DFT results

We ran HSE06 on substitutional zinc (ZnC) in C (carbon) (Fd-3m, cubic) (charge +1, spin 3/2, about Td symmetry, nucleus: Zn with 4 C at 1.82 Å, part of the defect, 1.82 Å from the atom with the most spin) (remark: the isotropic part lacks core polarization) and found that its ⁶⁷Zn principal hyperfine coupling constant (smallest in magnitude) is -51.5 MHz, its intermediate-magnitude principal value of the ⁶⁷Zn hyperfine tensor is -51.5 MHz and its principal component of A(⁶⁷Zn) with the largest absolute value is -51.5 MHz.
When sulfur replacing oxygen neighboring sulfur replacing oxygen (SO–SO) in wurtzite zinc oxide (P63mc, hexagonal) (charge +1, spin 1/2, about Cs symmetry, nucleus: Zn with 3 O at 1.93 to 1.94 Å and 1 S at 2.34 Å, 2.34 Å from the atom with the most spin, mean of 2 alike) is calculated with HSE06 (remark: this charge is never the stable one; the isotropic part lacks core polarization), the ⁶⁷Zn principal hyperfine coupling constant (smallest in magnitude) is 2.21 MHz, the intermediate-magnitude principal value of the ⁶⁷Zn hyperfine tensor is -9.96 MHz and the principal component of A(⁶⁷Zn) with the largest absolute value is -12.4 MHz.